[RPBE//r2SCAN+rVV10] amorphous SiO2 with 4.1 OH groups per square nanometer, reaction O-H* + BCl3 → O-BCl2* + HCl (first ligand exchange), slab model with a 1.45 nm² lateral cell (remark: not checked against measurements; one patch of a glass that a learned potential made): adsorption energy prior to reaction, negative for binding = 0.06 eV, reaction energy from separated reactants to separated products = -0.20 eV, reaction energy at the most stable site found, from separated reactants to separated products = -0.26 eV, pre-desorption reaction energy, from separated reactants to adsorbed products = -0.17 eV, desorption energy of the gas-phase product = -0.03 eV
[HSE06-D3(BJ)//r2SCAN+rVV10] (2×1) phase of H-covered Si(001), reaction GeH2(g) + H* → GeH3* (insertion in a surface bond) at a surface Si atom, slab model with a 2.36 nm² lateral cell (remark: not checked against measurements): adsorption energy prior to reaction, negative for binding = -1.11 eV, reaction energy relative to the separated reactants = -2.32 eV